Calculations on Hf substituting for Zr in ZrI2Cl (space group Ama2) (1 in 8) with r²SCAN+D3(BJ) yield a density of states within about 0.4 eV of the Fermi level of 0.438 states/eV per atom.
Calculations on substitutional In on the Mo site in perovskite CaMoO₃ (1/8 substitution) with r2SCAN yield a lattice constant a of 5.612 Å, a lattice constant b of 7.768 Å, a lattice constant c of 5.435 Å, a mean distance from the doped site to its 6 nearest neighbours of 2.122 Å and a change in volume per atom of 0.955 %.
With HISS, we obtain for a slab cut parallel to the (110) plane of ordered Hf₀.₅Zr₀.₅Ag (approximately 7 Å thick, with Ti on the outermost Zr sites) a density of states within about 0.2 eV of the Fermi level of 0.437 states/eV per atom, a spin polarisation near the Fermi level of 9.76 % and a largest spin moment on one atom of 1.578 μB.
Calculations on the (010) face of In₂B₂As₃Sb (space group Cm, monoclinic) (3.7 Å thick) with PBEsol yield an electron affinity of 4.06 eV.
With r2SCAN, we obtain for the (101) face of Sc₂RuZn₂ (space group I4/mmm, tetragonal) (6.3 Å thick) a density of states within about 0.2 eV of the Fermi level of 0.700 states/eV per atom.
Calculations on a neutral Pt antisite on the Ge site (4-fold site) in La₂Pt₄AlGe₃ (space group P4̄m2, tetragonal) (relative to the pure elements, supercell of 30 atoms) with r2SCAN yield a formation energy of 0.84 eV.
Calculations on the neutral As vacancy in B₄P₂AsSb (space group P4̄m2, tetragonal) (simulation box of 32 atoms) with LDA yield a net spin moment of the cell of 0.915 μB and a largest spin moment on one atom of 0.034 μB.
With r2SCAN, we obtain for Fe₅Co₄ (space group I4/mmm, tetragonal) a density of states within about 0.2 eV of the Fermi level of 0.441 states/eV per atom, a spin polarisation near the Fermi level of -42.66 % and a largest spin moment on one atom of 3.019 μB.
With HSE06, we obtain for the (100) face of Pd₆ZnSi (space group I4/mmm, tetragonal) (4.0 Å thick) a calculated band gap of 0.00 eV.
Calculations on Zr4MnRh3 (space group P4/mmm) with vdW-DF3-opt1 yield a density of states within about 0.2 eV of the Fermi level of 0.802 states/eV per atom.
Calculations on the (110) face of Cs₂RbFeF₆ (space group Fm3̄m, cubic) (6.5 Å thick) with CHGNet 0.3.0 (machine-learned potential) yield a surface energy of 0.22 J/m².
With EAM (force field), we obtain for the (010) surface of Pd3Ag4 (space group Immm) (5.9 Å film) a surface energy of 1.21 J/m².
Calculations on the neutral Br vacancy in Cs₂ZrCl₄Br₂ (space group C2/m, monoclinic) (simulation box of 36 atoms) with DD-r²SCANH yield a calculated widest gap near the Fermi level of 3.642 eV, a calculated gap between filled and empty levels of 2.378 eV, a net spin moment of the cell of 1 μB and a largest spin moment on one atom of 0.614 μB.
Calculations on the (100) surface of MnNi5 (space group Cmmm) (7.0 Å film) with PBEsol yield a density of states within about 0.2 eV of the Fermi level of 1.523 states/eV per atom and a largest spin moment on one atom of 3.743 μB.
Calculations on a sheet of Bi2Sb2STe5 (space group P2/m) (2 layers) with r²SCAN+D3(BJ) yield an electron affinity of 4.43 eV.
Calculations on Mg substituting for Ti (site 1 of 2) in TiAl3 (space group I4/mmm) (25% Mg) with PBEsol yield a density of states within about 0.4 eV of the Fermi level of 0.439 states/eV per atom.
With r2SCAN, we obtain for hexagonal WC (space group P-6m2) a density of states within about 0.4 eV of the Fermi level of 0.144 states/eV per atom.
With BEEF-vdW, we obtain for a neutral O interstitial defect in Ag₇Cu (space group I4/mmm, tetragonal) (supercell size: 32 atoms, chemical potential limit: Ag-rich) (remark: doubtful: it includes the strain energy of another functional's geometry) a formation energy of 0.50 eV.
With TM, we obtain for the (100) face of BeZn₃Te₄ (space group I4̄2m, tetragonal) (14.9 Å thick) an electron affinity of 4.34 eV.
Calculations on substitutional Pd on the Pt site in Ir₂Pt (space group I4/mmm, tetragonal) (1/9 substitution) with HSE06 (remark: doubtful: it includes the strain energy of another functional's geometry) yield a substitution energy of 0.17 eV.
With HSE06, we obtain for substitutional Zr on the Ti site (site 1 of 2) in SrTi₄O₈ (space group R3̄m, rhombohedral) (1/8 substitution) a substitution energy of -0.21 eV.
With r2SCAN, we obtain for MgZrRh (space group P4/nmm, tetragonal) a lattice constant a of 3.275 Å, a lattice constant c of 10.18 Å, a density of 6.645 g/cm³, a mean distance to the nearest neighbour of 2.767 Å and a shortest distance between two atoms of 2.751 Å.
With LDA, we obtain for a sheet of W4MoS6Te4 (remark: doubtful) an ionization potential of 5.16 eV.
With r²SCAN+SOC, we obtain for the (010) surface of PdAg4Sn (space group C2/m) (6.4 Å film) (remark: doubtful: it includes the strain energy of another functional's geometry) a surface energy of 0.94 J/m².
With r2SCAN, we obtain for Hf₃TaSiGe (space group Aem2, orthorhombic) a formation energy of -0.69 eV per atom.
With HSE06, we obtain for Ga3Al5PAs7 (space group Pm) a calculated widest gap near the Fermi level of 2.011 eV and a calculated gap between filled and empty levels of 2.011 eV.
Calculations on a neutral Ni-on-Ta antisite (site 2 of 2) in Ta3NiS6 (space group P6322) (40-atom cell) with r2SCAN yield a density of states within about 0.4 eV of the Fermi level of 0.373 states/eV per atom, a spin polarisation near the Fermi level of -6.97 %, a net spin moment of the cell of 6.527 μB and a largest spin moment on one atom of 1.176 μB.
With PBEsol, we obtain for Pb substituting for Sb in RbLi2SbBr6 (space group R-3) (1 in 4) (remark: doubtful: the moment doesn't fit the electron count, so bands are partly filled on this k-mesh) a net spin moment of the cell of 0.762 μB and a largest spin moment on one atom of 0.115 μB.
With BEEF-vdW, we obtain for a slab cut parallel to the (100) plane of PdAuSn₆Sb₂ (thickness ≈ 12 Å, indices referred to the ordered cell) a calculated band gap of 0.00 eV.
With PBEsol, we obtain for substitutional Te on the I site (3-fold site) in ordered Cs₀.₄Li₀.₆I (space group C2/m, monoclinic) (x_Te = 6.67%) a net spin moment of the cell of 1 μB and a largest spin moment on one atom of 0.442 μB.
With PBEsol, we obtain for the (112̄0) face of Y₃PSe₂ (space group P3̄m1, trigonal) (8.0 Å thick) a density of states within about 0.2 eV of the Fermi level of 0.526 states/eV per atom.
Calculations on the (110) face of LaCu₂F₆ (space group C2/m, monoclinic) (11.1 Å thick) with WC yield a work function of 5.22 eV.